Q: What does TASK give for an O vacancy near the interface of amorphous SiO2 on monolayer MoS2 (6.1 Å into the amorphous SiO2 from interface 1, at a site bonded to 2 Si) (remark: one site in one model; shallow levels aren't counted)?
A: The stable charge with the Fermi level at the VBM of monolayer MoS2 is 2 e and the stable charge with the Fermi level at the CBM of monolayer MoS2 is 0.00 e.

Q: What does r2SCAN ΔSCF on r2SCAN+rVV10 geometries give for an F atom (bonded to W, and to Al of the surface; accepting an H bond from N) of intact adsorbed WF6 on AlN(10-10) with one OH adsorbed at each top-layer Al site and one H at each top-layer N site (coverage = 1.08/nm2) (remark: not checked against measurements; the surface is metastable, as it has a lower form; partly dissociated, with a bond stretched by over 18%; at best metastable, as a reacted form is lower; a bond of the surface opens)?
A: The core-level F 1s binding-energy shift (relative to F bonded to W in gaseous WF6) is -2.46 eV, the initial-state part of the F 1s shift (relative to F bonded to W in gaseous WF6) is -1.46 eV and the final-state (screening) part of the F 1s shift (relative to F bonded to W in gaseous WF6) is -1.00 eV.

Task: estimate the r2SCAN-D4//ωB97X-D3(BJ) result for the gas-phase dissociative electron attachment e⁻ + CoEt(CO)4 → Co(CO)4⁻ + C2H5 (remark: not checked against measurements; the double hybrid and the other functionals disagree).
Answer: thermochemical threshold energy at 0 K -1.50 eV

Task: estimate the r2SCAN with HSE06 band edges result for the Fe interstitial (Fe(i)) in YAG (Y3Al5O12) (Ia-3d) (remark: a lower state may be missing).
Answer: lowest stable charge -1 e

Q: What does HSE06 give for an Al dopant on a Ga site complexed with a Li dopant on a Ga site (AlGa–LiGa) in beta-Ga2O3 (C2/m) (charge +1, spin 3/2, on the Ga site with 4 O at a mean 1.84 Å and the Ga site with 6 O at a mean 2.00 Å, about C1 symmetry, nucleus: Li with 4 O at 1.82 to 1.94 Å, part of the defect, 1.94 Å from the atom with the most spin) (remark: the ground state is unsure)?
A: The principal ⁷Li hyperfine value (smallest in size) is -2.46 MHz, the principal ⁷Li hyperfine value (middle in size) is -2.81 MHz and the principal ⁷Li hyperfine value (largest in size) is -4.48 MHz.

Task: estimate the binary-encounter-Bethe (BEB) theory on G0W0 levels//ωB97X-D3(BJ) result for gaseous SbI3 (name: antimony triiodide) (remark: not checked against measurements).
Answer: electron-impact ionization rate coefficient (Maxwellian electrons, kT = 2 eV) 1.4e-15 m³/s, electron-impact ionization rate coefficient (Maxwellian electrons, kT = 3 eV) 9.4e-15 m³/s, electron-impact ionization rate coefficient (Maxwellian electrons, kT = 5 eV) 5e-14 m³/s and electron-impact ionization rate coefficient (Maxwellian electrons, kT = 10 eV) 2.1e-13 m³/s

Q: What does r2SCAN give for N diffusion along the Σ7 (21-30)[0001] symmetric tilt grain boundary in hcp Ru (remark: this method missed its lab check)?
A: The segregation energy from its most stable site in bulk Ru (negative if bound) is -1.74 eV.

Task: estimate the r2SCAN+rVV10 result for the etch step (*Ge)SiCl3 + *Si-Cl → *Ge-*Si + SiCl4(g), where the two that stay were already bonded before the step (SiCl4 leaving, with a neighbour's Cl; once the site has reacted with 2 Cl2; Ge in place of two of the site's Si neighbours) on Si(100)(2×1)-Cl, one Cl atop each dimer atom (surface unit cell of 1.18 nm²) (remark: not checked against measurements; includes the strain of a crowded layer).
Answer: reaction energy (to the adsorbed products, before desorption) -0.80 eV

Q: What does r2SCAN+rVV10 give for the etch step (*N)SiF3 + FNO(g) → *N(NO) + SiF4(g) (FNO breaking the last Si-N back bond; once the site has reacted with 2 HF) on β-Si3N4(0001) with NH2 and NH coverages of 6.0 and 6.0 nm⁻² (1.50 nm² supercell) (remark: not checked against measurements)?
A: The adsorption energy before reaction (negative if bound) is -0.60 eV, the reaction energy (from the separated reactants to the separated products) is -1.25 eV, the reaction energy (from the separated reactants to the separated products, at the best site found) is -1.35 eV, the reaction energy (from the separated reactants to the adsorbed products, before desorption) is -1.53 eV and the desorption energy of the gaseous product is 0.28 eV.

Q: What does rev-vdW-DF2 give for (CH3)2NNH2 adsorbed on F-precovered Rh(111) with 9.9 F atoms per nm² (1.01 nm² surface supercell) (remark: this method missed its lab check on clean surfaces)?
A: The adsorption energy (negative if bound) is -3.10 eV and the change in adsorption energy from the clean surface (positive if weaker) is -1.40 eV.

Q: What does r2SCAN+rVV10 give for one Mo atom adsorbed on the (111) face of TiN terminated by NH in place of every atom of the next N plane (remark: a lower site may have been missed; the adatom is metastable, as it's lower once it enters or rearranges the surface; it has partly or wholly broken a bond of the surface; an idealized termination)?
A: The distance to the nearest H atom (at its lowest site) is 1.78 Å, the height above the clean surface's outermost atom (at its lowest site) is -0.03 Å, the Bader charge (at its lowest site) is 1.45 e and the magnitude of its Hirshfeld spin moment (at its lowest site) is 0.00 μB.

Task: estimate the HSE06-D3(BJ)//r2SCAN+rVV10 result for the reaction Ca* + 2 F* + pyridine(g) → Ca vacancy + CaF2(py)(g) (py = pyridine) at a top Ca atom (originally bonded to 7 F) on CaF2(111) (1.52 nm² cell) (remark: not checked against measurements).
Answer: overall reaction energy per atom removed 5.34 eV

Task: estimate the HSE06 result for a Sb dopant on a Sn site complexed with a Sn-site vacancy (SbSn–VSn) in rutile SnO2 (P4_2/mnm) (charge -2, spin 1/2, about C1 symmetry, nucleus: Sn with 6 O at 1.94 to 2.10 Å, 4.73 Å from the atom with the most spin) (remark: not fully relaxed; the isotropic part lacks core polarization).
Answer: isotropic ¹¹⁹Sn hyperfine coupling a 12.3 MHz and axial ¹¹⁹Sn hyperfine coupling b (A∥ = a + 2b) -1.12 MHz

Q: What does TASK on r2SCAN geometries give for AlP (F-43m) with Cd on 1.56% of the Al sites (3.8×10²⁰ cm⁻³) (periodic array of neutral dopants, at the undoped r2SCAN lattice, no spin-orbit coupling) (remark: not checked against measurements)?
A: The theoretical band gap of the undoped host is 2.491 eV.

Task: estimate the LAK on r2SCAN geometries result for GaSb (F-43m) with Ca on 3.12% of the Ga sites (5.5×10²⁰ cm⁻³) (periodic array of neutral dopants, at the undoped r2SCAN+rVV10 lattice, site symmetry 3m, no spin-orbit coupling) (remark: not checked against measurements; another form is close in energy, and other methods may prefer it).
Answer: band velocity relative to the undoped band's (corrected for the array's band folding, at the Fermi surface) 0.90, spectral weight kept by the unfolded band (at the Fermi surface) 75 %, share of the band on Ca (at the Fermi surface) 1.1 % and share of the band on the replaced atom before doping (at the Fermi surface) 0.8 %

Task: estimate the r2SCAN result for a Bi dopant on a La site (BiLa) in hexagonal La2O3 (spin-polarized, total moment 0 μB at charge state 0 and 1 μB at charge state -1, not the lowest-energy structure but a metastable one at charge state 0) (remark: one charge is never the lowest (negative U); the host also self-traps holes; from an extrapolated curve; such barriers missed their lab check, and real ones can be far lower).
Answer: Marcus capture barrier (hole capture at charge -1) 0.78 eV